| compound | symmetry | case | functional | remark | result |
|---|---|---|---|---|---|
| MoCl5 on Mo(110) with 10.7 preadsorbed O atoms per nm² | - | supercell area of 1.12 nm² | r²SCAN+rVV10//rev-vdW-DF2 | the same calculation in rev-vdW-DF2 missed its lab check on clean surfaces; the layer rearranges into a higher form than its reference, and a lower one may exist; it may split as it lands; an adsorbed state may be short-lived; the layer has a lower arrangement that the search missed | weakening of adsorption relative to the clean surface (positive if weaker) 3.77 eV |
| monoclinic hafnium oxide | - | cadmium-for-hafnium substitution, μ_tot(q = 0) = 0 μB, μ_tot(q = -1) = 1 μB | r2SCAN | one charge is never the lowest (negative U); one vibration describes it poorly; the host also self-traps holes; from an extrapolated curve; such barriers missed their lab check, and real ones can be far lower | height of the crossing point above the initial-state minimum in the configuration coordinate diagram, hole capture at q = -1 0.43 eV |
| aluminum (111) surface, bare before adsorption, with 4.8 × 10¹⁴ I atoms/cm² adsorbed | - | removal of one surface atom as AlI3(g), 0.83 nm² supercell | RPBE//r²SCAN+rVV10 | not checked against measurements; an upper bound | energy cost of removal at the easiest site found, with any ligands abstracted from the surface 0.56 eV |
| detachment of the hexafluoroacetylacetonato ligand from Rh(hfac)(CO) to form Rh(CO) on Rh(111) (reactant and both products adsorbed) | - | hfac: hexafluoroacetylacetonate | harmonic transition-state theory on RPBE//rev-vdW-DF2 | - | log₁₀ of the forward rate constant kf (s⁻¹) at 200 °C 4.2; log₁₀ of the forward rate constant kf (s⁻¹) at 300 °C 5.7; log₁₀ of the forward rate constant kf (s⁻¹) at 400 °C 6.7; log10 of the reverse rate constant in s⁻¹ at 300 °C, per site at unit coverages 7.7 |
| the gas-phase reaction RuO4 + Si(NH2)4 → RuO3(NHSi(NH2)3)(OH) | - | second reactant: a molecular model of an amino group; surface modeled: silicon nitride | ωB97X-D3(BJ) | a species has a lower, rearranged form | Hirshfeld charge of the ruthenium atom in the product 1.00 e |
| Si(100)-(2×1), with one F on each dimer atom | - | etch step (*Si)2(*SiF)SiF + HF(g) → (*Si)2SiF2 + *SiHF (HF breaking the Si-Si dimer bond; doped with P; P in place of a subsurface Si, two bonds from the site), 1.18 nm² cell | RPBE//r²SCAN+rVV10 | r2SCAN+rVV10 missed its lab check on barriers; a state is metallic, and so sensitive to the k-mesh; for very heavy doping, and the dopant's effect is uncertain by about 0.1 eV | barrier height ΔE‡ above the adsorbed pre-reaction complex 1.49 eV; ETS (relative to separated reactants) 1.48 eV; reverse barrier height 2.28 eV |
| tungsten trioxide | P2_1/c | phosphorus interstitial defect, using elemental reference phases for the atomic chemical potentials | r²SCAN with HSE06 band edges | a lower state may be missing; an unsure finite-size correction; not checked against measurements | defect formation energy with EF halfway between the VBM and CBM -5.65 eV; stable charge state q at midgap EF 5 e |
| Al(CH3)Cl2 adsorbed on the Al/Sc-terminated Al3Sc(111) surface | - | - | optB88-vdW//rev-vdW-DF2 | the same calculation in rev-vdW-DF2 missed its lab check on binding energies | harmonic Gibbs free energy of adsorption at 10 Pa and 200 °C -0.46 eV; harmonic Gibbs free energy of adsorption at 10 Pa and 300 °C -0.21 eV; harmonic Gibbs free energy of adsorption at 10 Pa and 400 °C 0.04 eV |